Simulation summary

ordered ZnSe₀.₂₅Te₀.₇₅ (#115), V(Zn) (q = 0) (next to 4 Te), supercell size: 32 atoms; r2SCAN+D4 (remark: doubtful: the moment doesn't fit the electron count, so bands are partly filled on this k-mesh); net magnetic moment of the simulation cell (spin only) 0.584 Bohr magnetons; largest local magnetic moment (spin contribution) 0.044 Bohr magnetons
orthorhombic tridymite (silicon(IV) oxide) (#20), B(Si), 1/12 substitution; PBEsol; net magnetic moment of the simulation cell (spin only) 1 Bohr magnetons; largest local magnetic moment (spin contribution) 0.166 Bohr magnetons
HfTiV₂O₈ (#8), v(V) (q = 0) (5-fold site), supercell size: 36 atoms; PBE; net magnetic moment of the simulation cell (spin only) 1 Bohr magnetons; largest local magnetic moment (spin contribution) 0.789 Bohr magnetons
ScHO₂ (#36), N(O) (3-fold site), 6.25% N doping; r2SCAN+D3(BJ); net magnetic moment of the simulation cell (spin only) 1 Bohr magnetons
CdZn₅S₆ (#156), V(Zn) (q = 0) (site 3 of 5), supercell size: 48 atoms; LDA (remark: doubtful: the moment doesn't fit the electron count, so bands are partly filled on this k-mesh); net magnetic moment of the simulation cell (spin only) 0.669 Bohr magnetons; largest local magnetic moment (spin contribution) 0.112 Bohr magnetons
ordered Ge₁.₅Si₁.₅N₄ (#174), O(N) (next to 3 Ge), 1/16 substitution; PBEsol0 (remark: doubtful); net magnetic moment of the simulation cell (spin only) 0.000 Bohr magnetons; largest local magnetic moment (spin contribution) 0.000 Bohr magnetons
Al₂TaNbO₈ (#30), Al(Nb) (q = 0), supercell size: 48 atoms; PBE; net magnetic moment of the simulation cell (spin only) 2 Bohr magnetons; largest local magnetic moment (spin contribution) 0.338 Bohr magnetons
SbBN2 (P-3m1), S substituting for N (next to 3 B), 1 in 16; LDA (remark: doubtful: the moment doesn't fit the electron count, so bands are partly filled on this k-mesh); net magnetic moment of the simulation cell (spin only) 0.875 Bohr magnetons; largest local magnetic moment (spin contribution) 0.085 Bohr magnetons
ordered AlP₀.₅As₀.₅ (#160), Asᵢ (q = 0), supercell size: 28 atoms; LDA (remark: doubtful); net magnetic moment of the simulation cell (spin only) 0.074 Bohr magnetons; largest local magnetic moment (spin contribution) 0.011 Bohr magnetons
AlBN₂ (#115), O(N), 1/16 substitution; vdW-DF-cx (remark: doubtful: the moment doesn't fit the electron count, so bands are partly filled on this k-mesh); net magnetic moment of the simulation cell (spin only) 0.594 Bohr magnetons; largest local magnetic moment (spin contribution) 0.152 Bohr magnetons
Zr₂IrAuSn₂ (#160), Fe(Ir), 1/4 substitution; PBE; net magnetic moment of the simulation cell (spin only) 0.940 Bohr magnetons; largest local magnetic moment (spin contribution) 0.799 Bohr magnetons
lanthanum yttriate (#155), Sr(Y), 1/6 substitution; vdW-DF-C09 (remark: doubtful: the moment doesn't fit the electron count, so bands are partly filled on this k-mesh); net magnetic moment of the simulation cell (spin only) 0.770 Bohr magnetons; largest local magnetic moment (spin contribution) 0.104 Bohr magnetons